At the r²SCAN+rVV10 level, the band of the Se-H stretch of SeH bonded to Si (one mode per cell) at the reacting site after the step H2Se(g) → SeH* + H* (at the two atoms of one dimer (bare Si and bare Si)) on Si(001)-(2×1):Cl surface (termination intact outside the sites involved) (in-plane cell area of 2.4 nm²) (remark: the product may have lower forms) shows a harmonic wavenumber of 2388 cm-1, an anharmonic wavenumber (Morse estimate) of 2293 cm-1 and a harmonic wavenumber with D in place of H of 1700 cm-1.
According to r²SCAN+rVV10, the band of the skeletal bend at Mo bonded to five C and O (mixed with the skeletal bend at O bonded to C and Hf; skeletal bend at C bonded to Mo and O; the 3rd highest in wavenumber of 3 such; one mode per cell) at the reacting site after the step Mo(CO)6 → Mo(CO)5* + CO on hydroxylated (-111) face of monoclinic-phase HfO₂ with singly coordinated OH at 2.3 nm⁻² and bridging OH at 2.3 nm⁻² (in-plane cell area of 1.3 nm²) (remark: such values missed their lab check in r2SCAN+rVV10; the product may have lower forms) has a harmonic wavenumber of 558 cm-1 and a harmonic wavenumber with D in place of H of 559 cm-1.
According to rev-vdW-DF2, the band of the torsion of OH bonded to Mo (one mode per cell) at the reacting site after the step O-MoCl4* + H2O → O-MoCl3(OH)* + HCl (earlier: MoCl5 binds at O-H and loses Cl as HCl) on α-cristobalite SiO₂(101) surface with 4.9 single silanol groups per nm² (in-plane cell area of 1.6 nm²) (remark: such values missed their lab check in r2SCAN+rVV10; the product may have lower forms; less sure, as it couples to atoms that were held) has a harmonic wavenumber of 765 cm-1.
At the r²SCAN+rVV10 level, the band of the rock of NH2 bonded to Si (the higher in wavenumber of 2 such; one mode per cell) on Si₃N₄ (amorphous, surface NH₂: 4.3 nm⁻², surface NH: 4.3 nm⁻²) (in-plane cell area of 1.2 nm²) (remark: such values missed their lab check in r2SCAN+rVV10; one small patch, and a learned potential made the glass) shows a harmonic wavenumber of 946 cm-1 and a harmonic wavenumber with D in place of H of 730 cm-1.
At the ωB97X-D3(BJ) level, gaseous CHFCl⁻ (singlet, anion of: chlorofluoromethyl radical) shows a harmonic wavenumber (mode 1 of 6 in ascending order) of 283 cm-1, a harmonic wavenumber (mode 2 of 6 in ascending order) of 477 cm-1, a harmonic wavenumber (mode 3 of 6 in ascending order) of 862 cm-1, a harmonic wavenumber (mode 4 of 6 in ascending order) of 1107 cm-1, a harmonic wavenumber (mode 5 of 6 in ascending order) of 1328 cm-1 and a harmonic wavenumber (mode 6 of 6 in ascending order) of 2872 cm-1.
According to rev-vdW-DF2, the band of the O-H stretch of OH bonded to two Al and Hf (one mode per cell) at the reacting site after the step O-H* + Hf(OMe)4 → O-Hf(OMe)3* + MeOH on α-Al₂O₃(0001) (hydroxylated, bridging OH: 15.3 nm⁻²) (in-plane cell area of 1.4 nm²) (remark: such values missed their lab check in r2SCAN+rVV10; the product may have lower forms) has a harmonic wavenumber of 3583 cm-1.